Crystal; Space group; Functional; Total energy with respect to the Pna21 structure [meV atom⁻¹]
ordered Mg0.5Zn0.5O; Pm; DFT-PBEsol; 1.09